Relaxed structures from a DFT study of N on C's site next to interstitial N in SiC (P63mc)

They can include metastable forms and reference structures, such as a clean host or a free molecule. Learned potentials proposed many of the starting structures, and made any amorphous part.

A periodic cell (C199N2Si200, charge +2), relaxed in r2SCAN:
401
Lattice="15.3894 0 0 -7.6947 13.3276 0 0 0 20.1543" pbc="T T T"
Si -0.001 0.002 -0.002
Si 12.312 0.002 -0.002
Si -3.078 5.331 -0.001
Si 0 5.331 -0.001
Si 4.617 7.999 -0.001
Si 7.694 7.999 -0.001
Si 6.155 10.664 0.001
C 0 0.005 1.889
C 3.077 0.006 1.887
C 6.155 0.01 1.884
C 9.233 0.006 1.887
C 12.311 0.005 1.889
C -1.539 2.669 1.888
C 1.538 2.67 1.886
C 4.614 2.675 1.881
C 7.697 2.675 1.881
C 10.773 2.67 1.886
C -3.078 5.334 1.889
C -0.001 5.334 1.889
C 3.076 5.337 1.886
C 6.155 5.339 1.884
C 9.235 5.337 1.886
C -4.616 8.001 1.888
C -1.539 7.999 1.887
C 1.538 8.001 1.888
C 4.616 8.003 1.889
C 7.695 8.003 1.889
C -6.157 10.668 1.888
C -3.078 10.668 1.888
C 0 10.668 1.888
C 3.078 10.668 1.888
C 6.155 10.667 1.892
Si -0.001 1.782 2.515
Si 3.076 1.785 2.508
Si 6.155 1.796 2.49
Si 9.235 1.785 2.508
Si 12.312 1.782 2.515
Si -1.539 4.446 2.517
Si 1.538 4.448 2.514
Si 10.773 4.448 2.514
Si 4.616 4.455 2.508
Si 7.695 4.455 2.508
Si -3.078 7.111 2.515
Si 0 7.111 2.515
Si 3.078 7.114 2.515
Si 6.155 7.116 2.515
Si 9.233 7.114 2.514
Si -4.62 9.777 2.509
Si -1.539 9.774 2.505
Si 1.542 9.777 2.509
Si 4.617 9.779 2.518
Si 7.694 9.779 2.518
Si -6.158 12.444 2.514
Si -3.08 12.446 2.499
Si 0.001 12.446 2.499
Si 3.079 12.444 2.514
Si 6.155 12.444 2.517
C 0 1.783 4.413
C 3.079 1.786 4.41
C 6.155 1.809 4.393
C 9.232 1.786 4.41
C 12.31 1.783 4.414
C -1.539 4.447 4.415
C 1.539 4.449 4.413
C 10.772 4.449 4.413
C 4.616 4.459 4.406
C 7.695 4.459 4.406
C -3.078 7.113 4.415
C -0.001 7.113 4.415
C 3.076 7.119 4.413
C 6.155 7.121 4.413
C 9.234 7.118 4.413
C -4.619 9.781 4.408
C -1.539 9.776 4.404
C 1.54 9.781 4.408
C 4.614 9.784 4.417
C 7.696 9.784 4.417
C -6.153 12.446 4.415
C 3.074 12.446 4.415
C 6.155 12.446 4.416
C -3.071 12.454 4.414
C -0.007 12.454 4.414
Si 6.155 0.049 4.933
Si -0.001 0.008 5.034
Si 3.073 0.011 5.023
Si 9.238 0.011 5.023
Si 12.312 0.008 5.034
Si -1.539 2.671 5.034
Si 1.536 2.674 5.031
Si 4.609 2.691 5.012
Si 7.702 2.691 5.012
Si 10.775 2.674 5.031
Si -3.078 5.335 5.034
Si -0.001 5.335 5.034
Si 3.075 5.343 5.029
Si 6.155 5.347 5.028
Si 9.236 5.343 5.029
Si -4.617 8.002 5.031
Si -1.539 7.996 5.03
Si 1.538 8.002 5.031
Si 4.616 8.007 5.035
Si 7.695 8.007 5.035
Si -6.156 10.67 5.037
Si -3.082 10.659 5.002
Si 0.003 10.659 5.002
Si 3.077 10.67 5.037
Si 6.155 10.67 5.037
N 6.155 0.088 6.807
C 0.006 0.004 6.926
C 3.101 0.003 6.924
C 9.209 0.003 6.924
C 12.304 0.004 6.926
C -1.539 2.668 6.925
C 1.542 2.67 6.924
C 4.626 2.683 6.905
C 7.685 2.683 6.905
C 10.768 2.67 6.924
C -3.079 5.334 6.926
C 0 5.334 6.926
C 3.079 5.343 6.921
C 6.155 5.348 6.92
C 9.232 5.343 6.921
C -4.612 8.012 6.924
C -1.539 8 6.93
C 1.532 8.013 6.925
C 4.614 8.008 6.926
C 7.696 8.008 6.926
C -6.143 10.673 6.933
C -3.059 10.692 6.905
C -0.02 10.693 6.905
C 3.064 10.673 6.933
C 6.155 10.671 6.929
Si -1.541 11.663 7.323
Si 4.585 0.943 7.531
Si 7.726 0.943 7.531
Si 1.539 0.897 7.558
Si 10.772 0.897 7.558
Si 13.85 0.892 7.557
Si -0.001 3.555 7.556
Si 3.07 3.572 7.551
Si 6.155 3.584 7.55
Si 9.241 3.572 7.551
Si 12.312 3.555 7.556
Si -1.539 6.214 7.558
Si 1.536 6.226 7.554
Si 4.615 6.234 7.555
Si 7.695 6.234 7.555
Si 10.775 6.225 7.554
Si -3.07 8.887 7.551
Si -0.01 8.888 7.551
Si 3.076 8.892 7.558
Si 6.155 8.893 7.558
Si 9.235 8.892 7.558
Si -4.603 11.552 7.564
Si 1.524 11.553 7.565
Si 4.613 11.556 7.558
Si 7.697 11.556 7.558
N -1.54 12.11 8.969
C 4.596 0.966 9.415
C 7.717 0.967 9.416
C 3.067 3.573 9.444
C 6.156 3.581 9.445
C 9.244 3.573 9.444
C 1.549 0.881 9.45
C 10.763 0.881 9.45
C 13.85 0.884 9.452
C 0.001 3.543 9.451
C 12.31 3.543 9.451
C -1.539 6.194 9.454
C 1.542 6.204 9.451
C 4.614 6.229 9.452
C 7.696 6.229 9.452
C 10.768 6.203 9.451
C -3.096 8.807 9.453
C 0.016 8.81 9.454
C 3.077 8.885 9.456
C 6.155 8.889 9.454
C 9.233 8.884 9.456
C -4.59 11.536 9.469
C 1.512 11.537 9.469
C 4.614 11.551 9.455
C 7.697 11.551 9.455
C -1.54 11.074 9.804
Si 6.157 0.229 10.025
Si 0 -0.001 10.079
Si 3.085 0 10.078
Si 9.226 0.001 10.079
Si 12.311 -0.001 10.079
Si 1.54 2.664 10.077
Si 4.602 2.728 10.073
Si 7.71 2.729 10.073
Si 10.772 2.664 10.077
Si 13.85 2.659 10.078
Si 0.003 5.314 10.08
Si 3.08 5.336 10.079
Si 9.231 5.336 10.079
Si 12.307 5.314 10.08
Si 6.155 5.353 10.078
Si -1.54 7.948 10.092
Si 1.57 7.954 10.088
Si 4.621 8 10.082
Si 7.69 8 10.082
Si 10.74 7.953 10.088
Si 3.091 10.657 10.088
Si 6.155 10.662 10.081
Si 9.22 10.656 10.088
Si -3.233 10.491 10.214
Si 0.154 10.494 10.217
C -1.539 13.286 11.891
C 1.541 2.66 11.962
C 4.617 2.663 11.956
C 7.694 2.663 11.956
C 10.77 2.66 11.962
C 13.85 2.66 11.965
C 0.002 5.321 11.967
C 3.081 5.324 11.966
C 6.155 5.331 11.965
C 9.23 5.324 11.966
C 12.309 5.321 11.967
C -1.539 7.98 11.975
C 1.548 7.981 11.976
C 4.618 7.994 11.969
C 7.693 7.994 11.969
C 10.763 7.981 11.976
C 3.081 10.655 11.975
C 6.156 10.661 11.967
C 9.23 10.655 11.974
C -7.693 13.324 11.965
C -4.611 13.323 11.958
C 1.533 13.323 11.958
C 4.615 13.324 11.965
C -3.109 10.617 12.056
C 0.032 10.617 12.058
Si 0 1.773 12.599
Si 3.077 1.775 12.596
Si 6.156 1.775 12.581
Si 9.234 1.775 12.596
Si 12.311 1.773 12.599
Si -1.539 4.434 12.6
Si 1.541 4.436 12.6
Si 4.62 4.442 12.601
Si 7.691 4.443 12.601
Si 10.769 4.436 12.6
Si -3.085 7.091 12.609
Si 0.006 7.091 12.609
Si 3.087 7.096 12.607
Si 6.155 7.106 12.603
Si 9.223 7.096 12.607
Si -1.539 9.736 12.645
Si 4.624 9.769 12.605
Si 7.687 9.769 12.605
Si -6.16 12.435 12.601
Si -3.09 12.425 12.595
Si 0.012 12.425 12.595
Si 3.081 12.435 12.601
Si 6.156 12.437 12.6
Si -4.657 9.742 12.651
Si 1.579 9.742 12.652
C 0 1.774 14.491
C 3.078 1.772 14.486
C 6.156 1.762 14.472
C 9.233 1.772 14.487
C 12.311 1.774 14.491
C -1.539 4.438 14.493
C 1.541 4.437 14.492
C 4.619 4.436 14.491
C 7.692 4.436 14.491
C 10.77 4.437 14.492
C -3.08 7.101 14.5
C 0.002 7.102 14.5
C 3.082 7.1 14.498
C 6.155 7.104 14.495
C 9.229 7.1 14.498
C -4.63 9.76 14.524
C -1.539 9.759 14.518
C 1.552 9.76 14.525
C 4.619 9.77 14.497
C 7.692 9.77 14.497
C -6.154 12.434 14.492
C -3.074 12.433 14.484
C -0.004 12.433 14.485
C 3.076 12.434 14.492
C 6.156 12.437 14.493
Si 1.538 2.661 15.116
Si 4.616 2.659 15.11
Si 7.695 2.659 15.11
Si 10.773 2.661 15.116
Si 13.85 2.661 15.117
Si 0.001 5.323 15.12
Si 3.079 5.324 15.119
Si 6.155 5.328 15.118
Si 9.232 5.324 15.119
Si 12.31 5.323 15.12
Si -1.539 7.981 15.132
Si 1.544 7.982 15.133
Si 4.619 7.993 15.122
Si 7.692 7.993 15.122
Si 10.767 7.982 15.133
Si -3.082 10.654 15.126
Si 0.004 10.654 15.127
Si 3.087 10.66 15.131
Si 6.156 10.661 15.122
Si 9.224 10.66 15.13
Si -4.617 13.324 15.115
Si -1.539 13.32 15.116
Si 1.539 13.324 15.115
Si 4.617 13.326 15.118
Si 7.694 13.326 15.117
C 1.54 2.662 17.003
C 4.619 2.662 16.997
C 7.692 2.662 16.997
C 10.771 2.663 17.003
C 13.85 2.663 17.004
C 0 5.327 17.007
C 3.079 5.328 17.005
C 6.155 5.33 17.004
C 9.232 5.328 17.005
C 12.311 5.327 17.007
C -1.539 7.991 17.014
C 1.54 7.991 17.015
C 4.617 7.996 17.008
C 7.694 7.996 17.008
C 10.771 7.991 17.014
C -3.08 10.661 17.009
C 0.001 10.661 17.009
C 3.081 10.662 17.013
C 6.155 10.662 17.008
C 9.23 10.662 17.013
C -7.695 13.326 17.005
C -4.616 13.325 17.001
C -1.539 13.325 17.001
C 1.538 13.325 17.002
C 4.617 13.326 17.005
Si 1.538 0.887 17.633
Si 4.616 0.887 17.631
Si 7.695 0.887 17.631
Si 10.773 0.887 17.633
Si 13.85 0.888 17.635
Si 0 3.551 17.635
Si 3.078 3.552 17.631
Si 6.155 3.553 17.63
Si 9.233 3.552 17.631
Si 12.311 3.551 17.635
Si -1.539 6.213 17.639
Si 1.539 6.214 17.639
Si 4.617 6.219 17.636
Si 7.694 6.219 17.636
Si 10.772 6.214 17.639
Si -3.079 8.881 17.639
Si 0 8.881 17.639
Si 3.079 8.883 17.64
Si 6.155 8.885 17.638
Si 9.232 8.883 17.64
Si -1.539 11.549 17.635
Si -4.619 11.55 17.637
Si 1.541 11.55 17.637
Si 4.619 11.551 17.64
Si 7.692 11.551 17.64
C 1.539 0.89 19.529
C 4.616 0.891 19.526
C 7.695 0.891 19.526
C 10.772 0.89 19.529
C 13.85 0.89 19.531
C 0 3.554 19.53
C 3.077 3.556 19.526
C 6.155 3.556 19.526
C 9.234 3.556 19.526
C 12.311 3.554 19.53
C -1.539 6.219 19.533
C 1.538 6.22 19.533
C 4.616 6.222 19.53
C 7.695 6.222 19.53
C 10.773 6.22 19.532
C -3.078 8.887 19.533
C 0 8.887 19.533
C 3.078 8.887 19.534
C 6.155 8.888 19.533
C 9.233 8.887 19.533
C -4.618 11.553 19.531
C -1.539 11.553 19.53
C 1.539 11.553 19.531
C 4.618 11.553 19.534
C 7.693 11.553 19.534
Si 3.077 0.003 20.147
Si 6.155 0.004 20.143
Si 9.234 0.003 20.148
Si 1.538 2.667 20.149
Si 4.615 2.67 20.143
Si 7.696 2.67 20.143
Si 10.773 2.667 20.149
Si 3.077 5.333 20.15
Si 6.155 5.335 20.148
Si 9.234 5.333 20.15
Si -3.079 10.664 20.148
Si 0.001 10.664 20.148
Si -1.539 2.667 20.152
Si -4.618 7.997 20.152
Si -1.539 7.996 20.151
Si 1.539 7.997 20.152
Si -6.158 10.664 20.152
Si 3.079 10.664 20.152

A periodic cell (C199N2Si200, charge +1, net moment 1 μB), relaxed in r2SCAN:
401
Lattice="15.3894 0 0 -7.6947 13.3276 0 0 0 20.1543" pbc="T T T"
Si -0.001 0.002 -0.002
Si 12.311 0.002 -0.002
Si -1.54 2.667 -0.002
Si -3.078 5.332 0
Si -0.001 5.332 0
Si -4.617 7.998 -0.001
Si -1.54 7.997 -0.002
Si 1.538 7.998 -0.001
Si 4.616 8 0
Si 7.694 8 0
Si -6.157 10.665 -0.001
Si 3.078 10.665 -0.001
Si 6.155 10.665 0.002
C 0 0.005 1.89
C 3.078 0.006 1.887
C 6.155 0.011 1.883
C 9.233 0.006 1.887
C 12.31 0.005 1.89
C -1.54 2.67 1.889
C 1.538 2.671 1.886
C 4.613 2.676 1.879
C 7.697 2.676 1.879
C 10.772 2.671 1.886
C -3.078 5.335 1.89
C -0.001 5.335 1.89
C 3.075 5.339 1.886
C 6.155 5.34 1.884
C 9.235 5.339 1.886
C -4.616 8.002 1.889
C -1.54 8 1.888
C 1.537 8.002 1.889
C 4.616 8.004 1.89
C 7.695 8.004 1.89
C -6.156 10.668 1.889
C -3.078 10.669 1.888
C -0.001 10.669 1.888
C 3.077 10.668 1.889
C 6.155 10.668 1.892
Si -0.001 1.783 2.517
Si 3.076 1.785 2.51
Si 6.155 1.798 2.49
Si 9.234 1.785 2.51
Si 12.311 1.783 2.517
Si -1.54 4.447 2.519
Si 1.538 4.449 2.516
Si 10.773 4.449 2.516
Si 4.615 4.456 2.508
Si 7.695 4.456 2.508
Si -3.078 7.112 2.519
Si -0.001 7.112 2.519
Si 3.077 7.116 2.517
Si 6.155 7.118 2.516
Si 9.234 7.116 2.517
Si -4.619 9.779 2.514
Si -1.54 9.776 2.511
Si 1.54 9.779 2.514
Si 4.616 9.781 2.52
Si 7.694 9.781 2.52
Si -6.157 12.445 2.516
Si -3.079 12.447 2.504
Si 0 12.447 2.504
Si 3.078 12.445 2.516
Si 6.155 12.445 2.519
C 0.001 1.784 4.414
C 3.079 1.788 4.409
C 6.155 1.814 4.387
C 9.231 1.788 4.409
C 12.31 1.784 4.414
C -1.54 4.448 4.416
C 1.539 4.45 4.413
C 4.616 4.462 4.404
C 7.695 4.462 4.404
C 10.771 4.45 4.413
C -3.078 7.115 4.417
C -0.001 7.115 4.417
C 3.076 7.12 4.413
C 6.155 7.123 4.412
C 9.235 7.12 4.413
C -4.617 9.783 4.411
C -1.54 9.778 4.408
C 1.538 9.783 4.411
C 4.614 9.785 4.418
C 7.697 9.785 4.418
C -6.152 12.448 4.416
C 3.073 12.448 4.416
C 6.155 12.448 4.416
C -3.07 12.456 4.415
C -0.009 12.456 4.415
Si 6.155 0.055 4.941
Si 0 0.008 5.036
Si 3.076 0.012 5.027
Si 9.235 0.012 5.027
Si 12.31 0.008 5.036
Si -1.54 2.671 5.036
Si 1.537 2.675 5.033
Si 4.61 2.693 5.014
Si 7.7 2.693 5.014
Si 10.774 2.675 5.033
Si -3.078 5.336 5.038
Si -0.001 5.336 5.038
Si 3.075 5.345 5.031
Si 6.155 5.349 5.03
Si 9.235 5.345 5.031
Si -4.616 8.004 5.038
Si -1.54 7.999 5.04
Si 1.537 8.004 5.038
Si 4.615 8.008 5.037
Si 7.696 8.008 5.037
Si -6.154 10.671 5.041
Si -3.079 10.662 5.017
Si 0 10.662 5.017
Si 3.075 10.671 5.041
Si 6.155 10.671 5.04
N 6.155 0.107 6.788
C 0.007 0.004 6.927
C 3.103 0.006 6.924
C 9.207 0.006 6.924
C 12.304 0.004 6.927
C -1.539 2.667 6.926
C 1.543 2.67 6.924
C 4.625 2.688 6.904
C 7.685 2.688 6.904
C 10.768 2.67 6.924
C -3.079 5.334 6.928
C 0 5.334 6.928
C 3.079 5.344 6.92
C 9.231 5.344 6.92
C 6.155 5.351 6.92
C -4.611 8.011 6.927
C -1.54 8.001 6.936
C 1.532 8.011 6.927
C 4.614 8.01 6.927
C 7.696 8.01 6.927
C -6.142 10.674 6.934
C -3.058 10.692 6.913
C -0.021 10.692 6.913
C 3.063 10.674 6.934
C 6.155 10.672 6.93
Si -1.54 11.67 7.365
Si 4.591 0.944 7.535
Si 7.719 0.944 7.535
Si 1.542 0.896 7.559
Si 10.768 0.896 7.559
Si 13.85 0.891 7.559
Si -0.001 3.555 7.558
Si 3.071 3.573 7.553
Si 6.155 3.586 7.552
Si 9.239 3.573 7.553
Si 12.311 3.555 7.558
Si -1.54 6.216 7.562
Si 1.537 6.226 7.558
Si 4.615 6.235 7.557
Si 7.696 6.235 7.557
Si 10.774 6.226 7.558
Si -3.069 8.889 7.571
Si -0.01 8.889 7.571
Si 3.073 8.892 7.561
Si 6.155 8.894 7.56
Si 9.237 8.892 7.561
Si -4.597 11.554 7.571
Si 1.518 11.554 7.571
Si 4.611 11.555 7.561
Si 7.699 11.555 7.561
N -1.54 12.195 8.952
C 4.587 0.991 9.418
C 7.723 0.991 9.418
C 3.065 3.577 9.445
C 6.155 3.587 9.446
C 9.245 3.577 9.445
C 1.549 0.88 9.451
C 10.762 0.88 9.451
C 13.85 0.881 9.453
C 0.001 3.54 9.452
C 12.31 3.54 9.452
C -1.54 6.188 9.456
C 1.548 6.193 9.453
C 4.614 6.23 9.453
C 7.696 6.23 9.453
C 10.763 6.193 9.453
C -3.116 8.783 9.463
C 0.037 8.783 9.463
C 3.077 8.882 9.458
C 6.155 8.889 9.455
C 9.233 8.882 9.458
C -4.586 11.535 9.468
C 1.507 11.535 9.468
C 4.611 11.549 9.456
C 7.699 11.549 9.456
C -1.539 11.052 9.732
Si 6.155 0.224 10.005
Si 3.094 0.001 10.072
Si 9.216 0.001 10.072
Si 1.541 2.662 10.075
Si 4.598 2.732 10.073
Si 7.712 2.732 10.073
Si 10.769 2.662 10.075
Si 13.85 2.657 10.077
Si 0.004 5.313 10.079
Si 3.08 5.334 10.079
Si 9.231 5.334 10.079
Si 12.306 5.313 10.079
Si 6.155 5.355 10.078
Si -1.54 7.949 10.087
Si 1.568 7.944 10.088
Si 10.743 7.944 10.088
Si 4.619 8.002 10.082
Si 7.691 8.002 10.082
Si 3.078 10.657 10.086
Si 6.155 10.662 10.08
Si 9.232 10.657 10.086
Si -7.692 13.325 10.078
Si 4.613 13.325 10.078
Si -3.187 10.491 10.186
Si 0.108 10.491 10.186
C -1.54 13.295 11.884
C 1.542 2.659 11.963
C 4.617 2.666 11.957
C 7.693 2.666 11.957
C 10.769 2.659 11.963
C 13.85 2.658 11.965
C 0.002 5.319 11.968
C 3.083 5.323 11.968
C 6.155 5.332 11.966
C 9.228 5.323 11.968
C 12.308 5.319 11.968
C -1.54 7.976 11.975
C 1.551 7.976 11.979
C 4.618 7.994 11.971
C 7.692 7.994 11.971
C 10.759 7.976 11.979
C -3.115 10.609 12.043
C 0.036 10.609 12.043
C 3.08 10.653 11.975
C 6.155 10.66 11.968
C 9.231 10.653 11.975
C -7.693 13.323 11.965
C -4.61 13.323 11.956
C 1.531 13.323 11.956
C 4.614 13.323 11.965
Si 0.001 1.772 12.596
Si 3.08 1.773 12.592
Si 6.155 1.768 12.575
Si 9.231 1.773 12.592
Si 12.31 1.772 12.596
Si -1.54 4.434 12.599
Si 1.542 4.435 12.598
Si 4.62 4.442 12.601
Si 7.69 4.442 12.601
Si 10.768 4.435 12.598
Si -3.085 7.093 12.606
Si 0.006 7.093 12.606
Si 3.086 7.095 12.608
Si 6.155 7.107 12.602
Si 9.224 7.095 12.608
Si -4.648 9.742 12.644
Si -1.54 9.741 12.63
Si 1.569 9.742 12.644
Si 4.621 9.77 12.603
Si 7.689 9.77 12.603
Si -6.156 12.433 12.596
Si -3.084 12.415 12.577
Si 0.005 12.415 12.577
Si 3.076 12.433 12.596
Si 6.155 12.436 12.598
C 0 1.773 14.491
C 3.079 1.771 14.486
C 6.155 1.762 14.472
C 9.232 1.771 14.486
C 12.31 1.773 14.491
C -1.54 4.437 14.493
C 1.541 4.436 14.493
C 4.619 4.436 14.493
C 7.692 4.436 14.493
C 10.77 4.436 14.493
C -3.081 7.1 14.5
C 0.002 7.1 14.5
C 3.083 7.099 14.5
C 6.155 7.104 14.496
C 9.228 7.099 14.5
C -4.632 9.757 14.523
C -1.54 9.758 14.513
C 1.553 9.757 14.523
C 4.619 9.77 14.497
C 7.691 9.77 14.497
C -6.154 12.433 14.491
C -3.074 12.431 14.477
C -0.005 12.431 14.477
C 3.075 12.433 14.491
C 6.155 12.436 14.492
Si 1.539 2.66 15.114
Si 4.618 2.658 15.107
Si 7.693 2.658 15.107
Si 10.771 2.66 15.114
Si 13.85 2.661 15.115
Si 0.001 5.323 15.119
Si 3.08 5.324 15.119
Si 6.155 5.328 15.118
Si 9.231 5.324 15.119
Si 12.31 5.323 15.119
Si -1.54 7.983 15.127
Si 1.544 7.983 15.131
Si 4.618 7.993 15.121
Si 7.692 7.993 15.121
Si 10.767 7.983 15.131
Si -3.082 10.652 15.119
Si 0.003 10.652 15.119
Si 3.084 10.658 15.128
Si 6.155 10.66 15.12
Si 9.226 10.658 15.128
Si -4.614 13.322 15.109
Si -1.54 13.317 15.108
Si 1.535 13.322 15.109
Si 4.615 13.324 15.115
Si 7.695 13.324 15.115
C 1.539 2.662 17.002
C 4.618 2.662 16.997
C 7.692 2.662 16.997
C 10.771 2.662 17.002
C 13.85 2.662 17.004
C 0 5.327 17.007
C 3.078 5.328 17.006
C 6.155 5.33 17.005
C 9.232 5.328 17.006
C 12.311 5.327 17.007
C -1.54 7.991 17.012
C 1.539 7.99 17.015
C 4.617 7.996 17.009
C 7.694 7.996 17.009
C 10.771 7.99 17.015
C -3.08 10.66 17.007
C 0.001 10.66 17.007
C 3.081 10.662 17.013
C 6.155 10.662 17.008
C 9.23 10.662 17.013
C -7.695 13.326 17.004
C -4.616 13.324 16.999
C -1.54 13.324 16.998
C 1.537 13.324 16.999
C 4.616 13.326 17.004
Si 1.539 0.886 17.632
Si 4.617 0.886 17.628
Si 7.694 0.886 17.628
Si 10.771 0.886 17.632
Si 13.85 0.887 17.634
Si 0 3.551 17.634
Si 3.078 3.551 17.63
Si 6.155 3.553 17.629
Si 9.232 3.551 17.63
Si 12.311 3.551 17.634
Si -1.54 6.214 17.638
Si 1.538 6.215 17.639
Si 4.616 6.219 17.636
Si 7.694 6.219 17.636
Si 10.772 6.215 17.639
Si -3.079 8.882 17.638
Si 0 8.882 17.638
Si 3.078 8.884 17.64
Si 6.155 8.885 17.638
Si 9.232 8.884 17.64
Si -4.618 11.549 17.635
Si -1.54 11.548 17.632
Si 1.539 11.549 17.635
Si 4.618 11.551 17.639
Si 7.693 11.551 17.639
C 1.539 0.89 19.529
C 4.616 0.891 19.525
C 7.694 0.891 19.525
C 10.772 0.89 19.529
C 13.85 0.89 19.531
C -0.001 3.555 19.53
C 3.076 3.556 19.526
C 6.155 3.557 19.525
C 9.234 3.556 19.526
C 12.311 3.555 19.53
C -1.54 6.219 19.533
C 1.537 6.22 19.533
C 4.616 6.223 19.531
C 7.695 6.223 19.531
C 10.773 6.22 19.533
C -3.078 8.887 19.533
C -0.001 8.887 19.533
C 3.077 8.887 19.534
C 6.155 8.888 19.534
C 9.233 8.887 19.534
C -4.618 11.553 19.531
C -1.54 11.553 19.529
C 1.539 11.553 19.531
C 4.617 11.553 19.534
C 7.693 11.553 19.534
Si 3.077 0.003 20.148
Si 6.155 0.004 20.143
Si 9.233 0.003 20.148
Si 1.538 2.668 20.149
Si 4.615 2.67 20.143
Si 7.696 2.67 20.143
Si 10.772 2.668 20.149
Si 6.155 5.336 20.148
Si -3.079 10.665 20.15
Si 0 10.665 20.15
Si 3.077 5.334 20.15
Si 9.234 5.334 20.15
